Computed values

Compound, Symmetry, Case, Method, Remark, Result
(CaxSr1−x)2N (x = 0.25), R-3m, chemically disordered alloy, r2SCAN+rVV10, -, ΔEf -0.77 eV per atom
IGZO, P2/m, "defect pair of aluminum on the gallium site and nitrogen on the oxygen site (Al_Ga–N_O), compositionally ordered alloy", HSE06, Al_Ga–N_O(+4) has rearranged away from the named sites; Al_Ga–N_O(+4) may not be converged; N_O(+4) may not be converged, "binding energy of the complex (Al_Ga⁰ + N_O⁴⁺ ⇌ (Al_Ga–N_O)⁴⁺, positive if bound) 0.01 eV"
(110) P4PdSi3 surface, I-42m, "terminated by PdSiP2 over Si2P2, from the bulk band edges", HSE06, -, electron affinity χ 4.98 eV
CdCu2S2SnTe2, Fmm2, "aluminum on the tin site (Al_Sn), growth conditions most conducive to defect formation", r2SCAN+rVV10 with HSE06 band edges, -, formation energy at the VBM for charge state 0 1.01 eV; formation energy at the VBM for charge state -1 1.04 eV
Ga4LaNaS8, Fddd, "sodium monovacancy (V_Na), growth conditions most conducive to defect formation", r2SCAN with HSE06 band edges, further charges may be stable, formation energy at the VBM for charge state +1 1.52 eV; formation energy at the VBM for charge state 0 1.31 eV; formation energy at the VBM for charge state -1 1.83 eV
(110) ABW-type LiZnPO4·H2O surface, -, "terminated by H over O, a half layer of Li2H4, O, O, H and ZnPO2, from the bulk band edges", HSE06, -, IP 7.96 eV
Sr2(CN2)Cl2, C2/m, N vacancy, r2SCAN with HSE06 band edges, -, number of unpaired electrons (q = +1) 0.00; number of unpaired electrons (q = 0) 1; number of unpaired electrons (q = -1) 2; number of unpaired electrons (q = -2) 1
CoLa3O6S3W, P63/m, "lanthanum monovacancy (V_La), growth conditions most conducive to defect formation", r2SCAN with HSE06 band edges, further charges may be stable, formation energy at the VBM for charge state +1 3.53 eV; formation energy at the VBM for charge state -1 4.27 eV; formation energy at the VBM for charge state -2 4.61 eV; formation energy at the VBM for charge state -3 5.53 eV